Simulation summary

Compound; Symmetry; Theory; States at the Fermi level per eV per atom of its element (Sc 3d); States at the Fermi level per eV per atom of its element (Rh 4d); States at the Fermi level per eV per atom of its element (Ge 4s); States at the Fermi level per eV per atom of its element (Ge 4p)
tetragonal ScRh2Ge2; I4/mmm, no. 139; r2SCAN; 0.93; 0.41; 0.023; 0.22